compound & symmetry & system & method & remark & result \\
\hline
a-InGaO (In:Ga = 1:2) & - & Ga atom (bonded to 5 O; 3.82 Å from the defect) at interstitial H (charge +1; as a hydroxyl; nearest metals Ga at 2.5 Å, Ga at 2.7 Å, Ga at 2.7 Å, In at 2.7 Å and Ga at 3.3 Å) & r²SCAN & such values missed their lab check; a learned potential made the glass & ⁷¹Ga NMR quadrupolar coupling parameter C_Q -17.8 MHz; quadrupole asymmetry parameter η 0.86 \\
MgO & Fm-3m & N$_\text{O}$–Al$_\text{Mg}$, charge +1, spin 1/2, about C2v symmetry, nucleus: Al with 5 O at 1.95 to 1.99 Å and 1 N at 1.98 Å, part of the defect, 1.98 Å from the atom with the most spin & HSE06 & - & ²⁷Al nuclear quadrupole coupling constant (NQCC) -5.65 MHz; η 0.01; Voronoi spin population of the atom -0.005 electrons; s contribution to the site's PAW-sphere spin magnetisation -0.003 electrons; net p-electron spin within the atom's projector augmented-wave sphere -0.005 electrons \\
corundum (Al$_{2}$O$_{3}$) & - & N$_\text{O}$–Ga$_\text{Al}$, charge 0, spin 1/2, about C1 symmetry, nucleus: Al with 5 O at 1.86 to 2.00 Å and 1 N at 1.89 Å, 1.89 Å from the atom with the most spin & HSE06 & the isotropic part lacks core polarization & aluminum-27 A-tensor principal value closest to zero -19.0 MHz; ²⁷Al principal hyperfine constant A$_{ii}$ (middle in magnitude) -23.3 MHz; largest-magnitude principal value of the ²⁷Al hyperfine tensor -23.5 MHz \\
the reaction CH4* → CH3* + H* on Sc/Si-terminated ScSi(010) (axes c < a < b) & - & - & harmonic transition-state theory on r2SCAN+rVV10//rev-vdW-DF2 & the same calculation in rev-vdW-DF2 missed its lab check on barriers & log10 of the forward rate coefficient in s⁻¹ at 200 °C 0.6; log10 of the forward rate coefficient in s⁻¹ at 300 °C 2.6; log10 of the forward rate coefficient in s⁻¹ at 400 °C 4.0; log₁₀(k_−1/s⁻¹), reverse step, per site with θ = 1 for each reacting adsorbate, T = 300 °C 2.5; log10 γ at 300 °C, γ = reaction probability per gas-surface collision -8.5 \\